Computed values

In$_{5}$Ta$_{4}$Zn in P4/mmm / r2SCAN meta-GGA / density of states within about 0.2 eV of the Fermi level 0.521 states/eV per atom
Al$_{5}$Ir$_{4}$Mn in P4/mmm, using the MnCo$_{4}$Al$_{5}$ cell parameters / GGA-PBEsol / density of states within about 0.2 eV of the Fermi level 0.264 states/eV per atom / spin polarisation near the Fermi level -56.40 % / largest spin moment on one atom 1.154 μB / magnetocrystalline anisotropy (positive for an easy axis) 0.002 meV/atom / magnetocrystalline anisotropy per volume (positive for an easy axis) 0.034 MJ/m³ / orbital moment of the most magnetic element 0.042 μB
AgAl$_{3}$Co$_{4}$ in P3m1 / GGA-PBEsol / density of states within about 0.2 eV of the Fermi level 0.874 states/eV per atom / spin polarisation near the Fermi level -53.72 % / largest spin moment on one atom 1.761 μB
Zr4NiGaN2 in P-6m2 / rSCAN / density of states within about 0.2 eV of the Fermi level 0.687 states/eV per atom
Pt2ZnPb2 in P-3m1 / GGA-PBEsol / density of states within about 0.2 eV of the Fermi level 0.421 states/eV per atom
Zr3AlC in Pm-3m, +1% biaxial strain in the (001) plane / WC / density of states within about 0.2 eV of the Fermi level 0.478 states/eV per atom
L21 Fe$_{2}$GaTi, (001)-plane biaxial strain: -0.75% / r2SCAN meta-GGA (remark: doubtful: the cells may differ in a second way, such as a distortion that only some of them made, so their differences needn't come from the stated change) / density of states within about 0.2 eV of the Fermi level 0.788 states/eV per atom
Al$_{4}$CoFe$_{3}$ in P4/mmm, pressure: 8 GPa / rMS-RPBEl / density of states within about 0.2 eV of the Fermi level 0.788 states/eV per atom / spin polarisation near the Fermi level -67.30 % / largest spin moment on one atom 0.772 μB